Calculated properties

With ωB97X-D3(BJ), we obtain for the product complex of the gas-phase ligand exchange Cu(dmap)2 + Zn(C2H5)2 → Cu(C2H5)(dmap) + Zn(C2H5)(dmap) (doublet; dmap: 1-dimethylamino-2-propoxide) a net spin population on the first reactant fragment of 0.77.